First-principles data

With PBEsol on HSE06 geometries, we obtain for the N–Al complex (N<sub>O</sub>–Al<sub>Mg</sub>) in B1 magnesium oxide (charge +1, spin 1/2, about C2v symmetry, nucleus: O with 6 Mg at 2.10 to 2.14 Å, 2.93 Å from the atom with the most spin, mean of 2 alike) an isotropic ¹⁷O HFCC of -7.51 MHz, an anisotropic ¹⁷O hyperfine coupling constant b (A∥ = a + 2b) of -10.3 MHz, a quadrupolar coupling constant χ of oxygen-17 of -1.11 MHz and a spin-up minus spin-down electron count in the atom's Voronoi cell of 0.064 electrons. With r2SCAN+rVV10 on rescaled rev-vdW-DF2 geometries, we obtain for O diffusion into the Ru(10-10) surface (the most weakly bound atom of an adsorbed layer of 4.3 O atoms/nm² (3 per cell), with the others left on the surface, from its most stable site on the surface to that up to 2.15 Å deep) (remark: not checked against measurements; the saddle leads to a state with another adatom moved) an overall energy barrier without zero-point correction of 3.40 eV. With r2SCAN+rVV10, we obtain for a neutral Te atom on Ge's site in Cl-passivated Ge(110) (1.36 nm² cell) (remark: includes the strain of a crowded layer) a bond-averaged d(Te–host) for Te in the surface atomic layer of 2.73 Å, an average bond length between Te in the third atomic layer and its host neighbors of 2.70 Å, a fourth-layer mean Te–host bond length of 2.75 Å, an average bond length between a Te atom in the sixth atomic layer and its host neighbors of 2.75 Å and a mean tellurium–host bond length in the top atomic layer without the Cl on that site of 2.66 Å. Calculations on a shorted capacitor of wurtzite Al<sub>0.67</sub>Sc<sub>0.33</sub>N (0001) between a platinum (111) bottom electrode and a gold (111) top electrode (8 cation planes thick, ordered alloy with zigzag chains of the rarer cation, fcc Pt and fcc Au strained to fit the film, abrupt single-domain model, polarized toward the top interface, planes counted from the interface that the polarization points away from) with r2SCAN+rVV10 (remark: not checked against measurements) yield a local density of states at the Fermi energy in cation plane 1 of 0.022 per eV per cation, a local density of states at the Fermi energy in cation plane 2 of 0.0032 per eV per cation, a local density of states at the Fermi energy in cation plane 3 of 0.00038 per eV per cation, a local density of states at the Fermi energy in cation plane 4 of 9.2e-05 per eV per cation, a local density of states at the Fermi energy in cation plane 5 of 0.00016 per eV per cation and a local density of states at the Fermi energy in cation plane 6 of 0.00065 per eV per cation. With r2SCAN-D4//ωB97X-D3(BJ), we obtain for the gas-phase oxidative addition Rh(CH2CHCH2)(CO) + HF → RhH(CH2CHCH2)F(CO) (remark: the same calculation in ωB97M-V missed its lab check on transition metals' reaction enthalpies) a H(products) − H(reactants) at 298 K of -42.6 kJ/mol. With DFT-HSE06, we obtain for Ru replacing Ga in zinc-blende gallium arsenide (in its lowest form at each charge) a ΔE^f (q = +1, E<sub>F</sub> = E<sub>v</sub>, hydrostatic, ΔV/V<sub>0</sub> = -1.5%) of -22 meV, a ΔE^f (q = +1, E<sub>F</sub> = E<sub>v</sub>, hydrostatic, ΔV/V<sub>0</sub> = +1.5%) of 22 meV, a strain-induced change in formation energy of the defect in charge state +1 with the Fermi level at the valence band maximum, most favourable orientation, (001) biaxial strain of -2% of 41 meV, a strain-induced change in formation energy of the defect in charge state +1 with the Fermi level at the valence band maximum, most favourable orientation, (001) biaxial strain of +2% of 168 meV, an E<sub>form</sub>(ε = -1%) − E<sub>form</sub>(ε = 0), uniaxial σ ∥ [110], q = +1, E<sub>F</sub> = E<sub>V</sub>, lowest-energy orientation of 50 meV and an E<sub>form</sub>(ε = +1%) − E<sub>form</sub>(ε = 0), uniaxial σ ∥ [110], q = +1, E<sub>F</sub> = E<sub>V</sub>, lowest-energy orientation of 41 meV. With HSE06 ΔSCF on r2SCAN geometries, we obtain for the S–P complex (S<sub>Ge</sub>–P<sub>Ge</sub>) in diamond-cubic germanium in Fd-3m (at the measured lattice, charge +1, atom: P with 3 Ge at 2.34 to 2.35 Å, part of the defect) (remark: such values missed their lab check, which had only other elements; one k-point can split like atoms by about 0.3 eV) a P 2p BE shift referenced to the phosphorus-on-germanium defect with charge +1 of -1.18 eV. With ωB97M-V//ωB97X-D3(BJ), we obtain for the gas-phase ligand exchange Rh(hfac)(CO)2 + Si2H6 → RhH(CO)2 + CF3C(O)CHC(CF3)OSiH2SiH3 (hfac: hexafluoroacetylacetonate) an Eckart tunneling correction factor for the highest transition state at 100 °C of 1, an Eckart tunneling correction factor for the highest transition state at 200 °C of 1, an Eckart tunneling correction factor for the highest transition state at 300 °C of 1 and an Eckart tunneling correction factor for the highest transition state at 400 °C of 1. With r2SCAN+rVV10, we obtain for the band of the scissor of NH2 bonded to Si (3 modes per cell) at the reacting site before the step N-H* + SiPh(OMe)3 → N-SiPh(OMe)2* + MeOH on β-Si3N4(0001) with 6.0 NH2 and 6.0 NH per nm² (1.5 nm² cell) (remark: such values missed their lab check in r2SCAN+rVV10) a harmonic frequency ω of the band's lowest-frequency mode of 1525 cm^-1, a highest harmonic frequency in the band of 1532 cm^-1, an ω<sub>harm</sub> for an E-field along the surface normal of 1532 cm^-1 and an infrared absorption wavenumber (harmonic approx., in-plane field) of 1525 cm^-1. Calculations on a Pd interstitial defect in hexagonal lanthanum oxide in P-3m1 with DD-RSH-CAM (remark: a further charge may be stable; a lower state may be missing; this method missed its lab check) yield a lowest thermodynamically stable charge state of -2 e. Calculations on the In–Be complex (In<sub>Ga</sub>–Be<sub>Ga</sub>) in β-gallium oxide (charge 0, spin 1/2, on the Ga site with 4 O at a mean 1.84 Å and the Ga site with 6 O at a mean 2.00 Å, about C1 symmetry, nucleus: O with 1 Be at 1.84 Å, 1 Ga at 2.10 Å and 1 In at 2.22 Å, with the most spin) with PBEsol on HSE06 geometries yield an isotropic ¹⁷O HFCC of -24.3 MHz, an anisotropic ¹⁷O hyperfine coupling constant b (A∥ = a + 2b) of -89.4 MHz, a quadrupolar coupling constant χ of oxygen-17 of -7.82 MHz and a spin-up minus spin-down electron count in the atom's Voronoi cell of 0.617 electrons. Calculations on the vacancy–F complex (V<sub>La</sub>–F<sub>O</sub>) in rhombohedral perovskite lanthanum aluminate (in its lowest form at each charge) with DFT-HSE06 (remark: rough, as the host's stress is far from linear; the supercell may bias an open shell's anisotropy; it may have changed its form; not checked against measurements) yield a thermodynamic transition level ε(-1/-2) relative to the valence band maximum under -2% biaxial strain in the (001) plane of 0.463 eV and a (-1/-2) charge transition level above the VBM at +1% strain under uniaxial stress along [100], most favorable defect orientation of 0.596 eV. With DFT-HSE06, we obtain for Ir replacing B in zinc-blende boron phosphide in F-43m (with the pure elements as reservoirs) (remark: a hybrid suits this metal reservoir poorly; not checked against measurements) a formation energy for E<sub>F</sub> in the middle of the band gap of 3.12 eV, a ground-state defect charge for E<sub>F</sub> − E<sub>V</sub> = E<sub>g</sub>/2 of 0.00 e, a defect formation energy at the valence band maximum (q = +2) of 2.03 eV, a defect formation energy at the valence band maximum (q = +1) of 2.32 eV, a defect formation energy at the valence band maximum (q = 0) of 3.12 eV and a defect formation energy at the valence band maximum (q = -1) of 4.97 eV. With DFT-HSE06, we obtain for a missing Zr atom in zircon-type ZrSiO<sub>4</sub> (charge -1, spin 1/2, about C1 symmetry, nucleus: Si with 4 O at 1.61 to 1.70 Å, 1.7 Å from the atom with the most spin) (remark: this charge is never the stable one; the state is in doubt; the isotropic part lacks core polarization) an eigenvalue of A(²⁹Si) closest to zero of 30.8 MHz, a median-magnitude eigenvalue of A(²⁹Si) of 33.5 MHz and a largest-magnitude principal component of A(²⁹Si) of 34.3 MHz. With PBEsol on HSE06 geometries, we obtain for the F–F complex (F<sub>O</sub>–F<sub>O</sub>) in theta-alumina (charge +1, spin 1/2, on the O site with 3 Al at a mean 1.83 Å and the O site with 3 Al at a mean 1.79 Å, about C1 symmetry, nucleus: O with 4 Al at 1.76 to 1.98 Å, 1.76 Å from the atom with the most spin) (remark: this charge is never the stable one) an isotropic ¹⁷O HFCC of -59.5 MHz, an anisotropic ¹⁷O hyperfine coupling constant b (A∥ = a + 2b) of -6.31 MHz, a quadrupolar coupling constant χ of oxygen-17 of -0.65 MHz and a spin-up minus spin-down electron count in the atom's Voronoi cell of 0.047 electrons. With HSE06 ΔSCF on r2SCAN+rVV10 geometries, we obtain for a surface P atom (bonded to H and 3 In; 0.4 Å below the adsorbate-free surface's top heavy atom) beside the adsorbed product of the step H2S → SH* + H* (H2S dissociates at a bond to H) on clean (110) surface of InP (coverage 0.68 per nm²) (remark: its lab check passed, but had no case like this; the product may have lower forms) a P 2p3/2 binding energy (referenced to the vacuum level of the adsorbate-free surface, calibrated to one measured line) of 134.06 eV and a P 2p3/2 relative binding energy (substrate line set to zero) of 0.72 eV. Calculations on dangling bond on a silicon atom with two Si and one O nearest neighbors, in the vicinity of the HfO<sub>2</sub>/Si(001) interface (0.4 Å into the Si from interface 1, the upper (001) face of Si against HfO2, total charge 0, reaction: Si-H → bare Si + H in a nearby bond) with HISS + transition-state theory with a kT/h prefactor (remark: one path at one site in one model; the same calculation in HSE06 missed its lab check) yield a log10 of the zero-point-energy-corrected forward reaction frequency in Hz (s⁻¹) at 125 °C of -25.3 and a log10 of the zero-point-energy-corrected forward reaction frequency in Hz (s⁻¹) at 400 °C of -9.5. With LC-ωPBE-D3(BJ)/SMD//B3LYP-D4, we obtain for the aqueous oxidation of the Si-Sb bond of Si(OH)3-SbH2 (a cluster model of antimony-doped silicon) by H2O2 (3 further explicit waters, etchant at 1 mol/L, multistep oxidation) (remark: this method missed its lab check; in ωB97M-V/SMD it lies below a neighboring minimum, so is no barrier from that side) a relative Gibbs energy of TS1 (Si-O bond forming and H transfer, 25 °C, separated reactants taken as zero) of 68.5 kJ/mol. With HSE06 on r2SCAN geometries, we obtain for an O atom (bonded to 2 In and 2 Ga; 2.87 Å from the defect) at interstitial H (charge -1; as a hydroxyl; nearest metals Zn at 2.2 Å, In at 2.4 Å, In at 2.6 Å, In at 2.8 Å and Ga at 3.3 Å) in amorphous InGaZnO_x (In/Ga/Zn molar ratio 2/3/1) (remark: such values missed their lab check; a learned potential made the glass; metals trap two of the electrons, and in HSE06 such forms are almost never as stable as charge +1) a C_Q(¹⁷O) of 2.59 MHz. With DFT-r2SCAN, we obtain for a Ga atom (bonded to 4 O; 3.62 Å from the defect) at an O vacancy (charge 0; the missing O was bonded to 2 Ga and 1 Zn; nearest metals Ga at 1.4 Å, Ga at 1.7 Å, Zn at 2.3 Å, Ga at 3.1 Å and Ga at 3.1 Å) in gallium zinc oxide (amorphous, 2 Ga per 1 Zn) (remark: not checked against measurements; a learned potential made the glass; with the core hole its sign may differ) an initial-state Ga 1s binding energy relative to the average for gallium in the defect-free film of -0.31 eV and an initial-state Ga 1s core-level shift (CLS) from the same atom's binding energy in the pristine structure of -0.17 eV. Calculations on a Co substitutional in diamond (carbon) (charge -2, 3 unpaired electrons, no free-carrier scattering, 1e20 defects/cm³) with HSE06 (partly with r2SCAN force constants) + T-matrix and Boltzmann transport (remark: the same calculation in r2SCAN missed its lab check on dopants that give free carriers; leaves out scattering by the defect's spin or reorientation; from a small supercell, whose images affect the defect strongly) yield a k<sub>L</sub> (T = 300 K, boundary scattering length 20 nm) of 62.7 W/(m K), a k<sub>L</sub> (T = 300 K, boundary scattering length 100 nm) of 166 W/(m K) and a k<sub>L</sub> (T = 300 K, boundary scattering length 1000 nm) of 314 W/(m K). With harmonic transition-state theory on r2SCAN+rVV10//rev-vdW-DF2, we obtain for H<sub>2</sub>O* + I* ⟶ HI* + OH* on the mixed Sc-Si termination of ScSi(010) with axes c < a < b (remark: the same calculation in rev-vdW-DF2 missed its lab check on barriers) a log10 k<sub>fwd</sub> (s⁻¹ per site, unit coverages) at 200 °C of -0.3, a log10 k<sub>fwd</sub> (s⁻¹ per site, unit coverages) at 300 °C of 1.8, a log10 k<sub>fwd</sub> (s⁻¹ per site, unit coverages) at 400 °C of 3.2 and a log10 of the backward rate constant in site⁻¹ s⁻¹ at 300 °C and unit coverages of 12.2. With DFT-HSE06, we obtain for the Ge–Ga complex (Ge<sub>Zr</sub>–Ga<sub>Zr</sub>) in monoclinic zirconia in P2<sub>1</sub>/c (charge 0, spin 1/2, about C1 symmetry, nucleus: Zr with 7 O at 2.02 to 2.37 Å, 2.37 Å from the atom with the most spin) (remark: a lower, rearranged state exists; the isotropic part is numerically unsure by about 3 MHz; the isotropic part lacks core polarization) an isotropic ⁹¹Zr HFCC of -5.60 MHz. With r2SCAN+rVV10//rev-vdW-DF2, we obtain for HCOO adsorbed on Mo(110) with a precoverage of 4.5 N(CH<sub>3</sub>)<sub>2</sub> nm⁻² (1.12 nm² cell) (remark: the same calculation in rev-vdW-DF2 missed its lab check on clean surfaces; the layer rearranges into a higher form than its reference, and a lower one may exist; an adsorbed state may be short-lived) a formation energy referenced to gas-phase H<sub>2</sub>O, CH<sub>4</sub> and H<sub>2</sub> of 0.50 eV and a ΔE<sub>ads</sub> relative to the clean surface (positive = weaker adsorption) of 0.60 eV. Calculations on the Si–N complex (Si<sub>Zn</sub>–N<sub>O</sub>) in wurtzite zinc oxide in P6<sub>3</sub>mc (in its lowest form at each charge) with DFT-HSE06 (remark: not checked against measurements) yield a lowest principal value of the force dipole tensor at defect charge q = +1, Fermi level at the top of the valence band (positive when it dilates the crystal) of -3.4 eV, a middle eigenvalue of the elastic dipole tensor, charge state +1, E<sub>F</sub> at the valence band maximum (positive for lattice expansion) of -3.0 eV and a largest eigenvalue of the defect force-dipole tensor at charge +1, with the Fermi level at the valence band edge (positive when the defect expands the lattice) of -2.9 eV. With HSE06-D3//r2SCAN+rVV10, we obtain for Hf(NEtMe)4 adsorbed on bare Si0.5Ge0.5(100), with buckled dimers (p(2×2)) (coverage 0.41 per nm², intact) (remark: the same calculation in r2SCAN+rVV10 missed its lab check; one random arrangement of the alloy) an adsorption energy, defined as E(adsorbate/surface) − E(surface) − E(free adsorbate) of -3.96 eV. With rev-vdW-DF2, we obtain for H2 adsorbed on Al-terminated RuAl(100) precovered with 3.7 N(CH3)2 per nm² (1.07 nm² cell) (remark: the layer rearranges into a lower form than its reference) a net Bader charge of the adsorbate of -0.01 e, a ΔWF on adsorption of -0.01 eV and an ω<sub>max</sub> of the adsorbate (harmonic) of 4278 cm^-1. With DFT-r2SCAN, we obtain for Mg interstitial in a-SiOCN with 11% H (charge +2, mean over cells' lowest sites) (remark: this method missed its lab check; the glass is a bond-switching model) a nearest-neighbor distance of Mg of 2.07 Å. With PBEsol on r2SCAN geometries, we obtain for diffusion of interstitial Fe in Ti (titanium) in P6<sub>3</sub>/mmc (remark: not checked against measurements) a solution energy at the highest saddle point, relative to bulk Fe of 1.10 eV. Calculations on polar orthorhombic (Pca21) ZrO2 with La on 3.12% of the cation sites and H on 1.56% of the anion sites (stress-free, one quasi-random Zr31LaO63H cell, uniform polarization reversal through the tetragonal structure) with r2SCAN+rVV10 (remark: this method missed its lab check; real films switch at far lower fields) yield a forward intrinsic coercive field (maximum-slope estimate from the switching path) of 10.1 MV/cm and an intrinsic switching field from the maximum slope of the energy path, backward of 9.2 MV/cm. Calculations on cyclo[CCCH2CH2CH(O)CCH2CH] adsorbed on Ir(100) with RPBE//rev-vdW-DF2 (remark: the same calculation in rev-vdW-DF2 missed its lab check) yield a formation energy referenced to gas-phase H<sub>2</sub>O, CH<sub>4</sub> and H<sub>2</sub> of 9.97 eV. With r2SCAN with semicore states, we obtain for a Ga atom (bonded to 5 O at 1.86 to 1.99 Å) in gallium zinc oxide (amorphous, 1 Ga per 1 Zn) (defect-free, quenched sample 8) (remark: such values missed their lab check; a learned potential made the glass) a ⁷¹Ga C_Q of 11.7 MHz.